Calculated properties

## SiO2 on the polar faces of 4H-SiC, added Sb atom (bonded to 3 C at 2.14 to 2.19 Å; 0.3 Å into the 4H-SiC from the interface at the Si face (0001) of 4H-SiC) at a Si dangling bond (backed by three C) with Sb in place of the Si (charge 0; 0.3 Å into the 4H-SiC from the interface at the Si face (0001) of 4H-SiC) in a stack
HSE06 ΔSCF results
remark: atoms' shifts narrowly missed their lab check; one small model of the interface
difference of the Sb 3d binding energy from that of gaseous SbH3 (the solid's counted from the valence band maximum of 4H-SiC, and the gas's from the vacuum level): -8.47 eV